Simulation summary

r2SCAN meta-GGA run on Al2 Pt1 Rh1 (P4/mmm, #123) finished: DOS at EF = 0.39 per eV per atom
r2SCAN meta-GGA run on Ti4TaC4 (I4/m) finished: DOS at EF = 0.43 per eV per atom
r2SCAN meta-GGA run on Mo2 Nb3 Ti2 (C2/m, #12) finished: DOS at EF = 1.13 per eV per atom
r2SCAN meta-GGA run on Ni1 Ru1 Ta1 Zn1 (I-4m2, #119) finished: DOS at EF = 0.32 per eV per atom
r2SCAN meta-GGA run on Au7 Ni1 Zn4 (P-1, #2) finished: DOS at EF = 0.28 per eV per atom
r2SCAN meta-GGA run on Zr5Ti (P-62m) finished: DOS at EF = 0.61 per eV per atom
r2SCAN meta-GGA run on P6 Sc5 Ti1 (C2/m, #12) finished: DOS at EF = 0.20 per eV per atom
r2SCAN+U run on Cu3 Ni1 O6 (Cmmm, #65) finished: DOS at EF = 0.18 per eV per atom
r2SCAN meta-GGA run on Au2 Cu2 Sb1 (P4/mbm, #127) finished: DOS at EF = 0.33 per eV per atom
r2SCAN meta-GGA run on Fe1 Ga3 Sc2 (P-1, #2) finished: DOS at EF = 0.53 per eV per atom
r2SCAN meta-GGA run on Al2 Ga9 Mg1 (P6/mmm, #191) finished: DOS at EF = 0.42 per eV per atom
r2SCAN meta-GGA run on ordered Sr0.5Ca0.5MgAg2 (R-3m, #166) finished: DOS at EF = 0.46 per eV per atom
r2SCAN meta-GGA run on La2 Mg1 O12 Ru3 Sr2 (P1, #1) finished: DOS at EF = 0.058 per eV per atom
r2SCAN meta-GGA run on SrFe2P2 (I4/mmm) finished: DOS at EF = 0.14 per eV per atom
r2SCAN meta-GGA run on Ag1 Co1 Se2 (C2/m, #12) finished: DOS at EF = 0.046 per eV per atom
r2SCAN meta-GGA run on Ag1 Al4 Ba2 In3 (P-4m2, #115) finished: DOS at EF = 0.33 per eV per atom
r2SCAN meta-GGA run on Ge1 Sn2 Sr8 (C2/m, #12) finished: DOS at EF = 0.35 per eV per atom
r2SCAN meta-GGA run on Ag4 Pd3 Y2 (C2/m, #12) finished: DOS at EF = 0.41 per eV per atom
r2SCAN meta-GGA run on Sr2AuIn7 (P-4m2) finished: DOS at EF = 0.25 per eV per atom
r2SCAN meta-GGA run on Mn1 Nb1 Ni4 (C2/m, #12) finished: DOS at EF = 0.51 per eV per atom
r2SCAN meta-GGA run on Ca6Au5Sn (Immm) finished: DOS at EF = 0.50 per eV per atom
r2SCAN meta-GGA run on Ca3 Pt2 Si4 (C2/m, #12) finished: DOS at EF = 0.26 per eV per atom
r2SCAN meta-GGA run on ordered Hf0.5Ti1.5N (C2/m, #12) finished: DOS at EF = 0.66 per eV per atom
r2SCAN+rVV10 run on As2 Ge1 Te6 Tl2 (P-3, #147) finished: DOS at EF = 0.091 per eV per atom
r2SCAN meta-GGA run on Ga1 Sn1 (Pmmn, #59) finished: DOS at EF = 0.41 per eV per atom
r2SCAN meta-GGA run on Cu1 Pd1 Sn2 (P-3m1, #164) finished: DOS at EF = 0.31 per eV per atom
r2SCAN+rVV10 run on La3CoTe (P63/m) finished: DOS at EF = 0.63 per eV per atom
r2SCAN meta-GGA run on Mn1 Ni1 Si1 (P21/m, #11) finished: DOS at EF = 0.25 per eV per atom
r2SCAN meta-GGA run on ordered ScAs0.5P0.5 (P4/mmm, #123) finished: DOS at EF = 0.11 per eV per atom
r2SCAN meta-GGA run on Ti2NbSi6 (C222) finished: DOS at EF = 0.28 per eV per atom
r2SCAN meta-GGA run on Be4 Co1 Cu3 (P4/mmm, #123) finished: DOS at EF = 0.24 per eV per atom
r2SCAN meta-GGA run on Mg5 Pd6 Rh1 (Immm, #71) finished: DOS at EF = 0.37 per eV per atom